[r2SCAN+rVV10//rev-vdW-DF2] reaction H2* + F* → HF* + H* on Mo(110) precovered with 8.0 O per nm², 1.12 nm² of surface per periodic cell (remark: the same calculation in rev-vdW-DF2 missed its lab check on clean surfaces' barriers; it binds differently on the clean surface; the clean surface's value is doubtful): ETS(covered) − ETS(clean), both relative to the gas phase = 0.66 eV